Calculated properties

Calculations on a Ga atom (bonded to 5 O; 3.40 Å from the defect) at an O vacancy holding one H (charge -1; as H on metal; the missing O was bonded to 1 Ga and 2 Zn; nearest metals Zn at 1.8 Å, Zn at 2.5 Å, Ga at 2.7 Å, Zn at 3.4 Å and Ga at 3.8 Å) in amorphous InGaZnO4 of low density (5.53 g/cm³) with HSE06 on r2SCAN geometries (remark: such values missed their lab check; a learned potential made the glass; metals trap two of the electrons, and in HSE06 such forms are almost never as stable as charge +1) yield a ⁷¹Ga quadrupole coupling C_Q (eQV_zz/h) of -15.4 MHz.
With r2SCAN with semicore states, we obtain for a Ga atom (bonded to 4 O at 1.81 to 1.86 Å) (the higher in coupling of 2 such) in Ga₂O₃ with an amorphous structure (pristine, quenched model 4) (remark: such values missed their lab check; a learned potential made the glass) a ⁷¹Ga quadrupole coupling C_Q (eQV_zz/h) of 10.8 MHz.
Calculations on a Ga atom (bonded to 4 O at 1.82 to 1.89 Å) (the 3rd highest in coupling of 3 such) in amorphous In-Ga-Zn-O (In:Ga:Zn = 1:3:2) (pristine, quenched model 1) with LAK on r2SCAN geometries (remark: such values missed their lab check; a learned potential made the glass) yield a ⁷¹Ga quadrupole coupling C_Q (eQV_zz/h) of 16.8 MHz.
Calculations on a Ga atom (neighbours O at 1.86, 1.87 and 1.89 Å; H at 1.64 Å; nearest metal Ga at 3.22 Å; 1.64 Å from the defect) at an O vacancy holding two H (charge +2; as one H on metal and a hydroxyl; the missing O was bonded to 1 In and 3 Ga; nearest metals Ga at 1.9 Å, Ga at 2.2 Å, Ga at 2.3 Å, In at 2.5 Å and Ga at 3.6 Å) in amorphous indium-gallium oxide (1:5 In:Ga) with HSE06 on r2SCAN geometries (remark: such values missed their lab check; a learned potential made the glass) yield a ⁷¹Ga quadrupole coupling C_Q (eQV_zz/h) of -7.2 MHz and a quadrupolar asymmetry parameter η_Q of 0.88.
With DFT-r2SCAN, we obtain for a Ga atom (bonded to 4 O at 1.84 to 1.91 Å) in amorphous gallium-zinc oxide (5:1 Ga:Zn) (pristine, quenched model 2) (remark: such values missed their lab check; a learned potential made the glass) a ⁷¹Ga quadrupole coupling C_Q (eQV_zz/h) of 34.8 MHz and a quadrupolar asymmetry parameter η_Q of 0.09.
With HSE06 on r2SCAN geometries, we obtain for a Ga atom (bonded to 5 O; 2.85 Å from the defect) at interstitial H (charge -1; as H on metal; nearest metals Ga at 1.6 Å, Ga at 1.7 Å, Ga at 2.9 Å, Ga at 3.1 Å and Ga at 3.2 Å) in amorphous In-Ga-Zn-O (In:Ga:Zn = 1:4:1) (remark: such values missed their lab check; a learned potential made the glass; usually not the lowest form at this charge) a ⁷¹Ga quadrupole coupling C_Q (eQV_zz/h) of 9.5 MHz.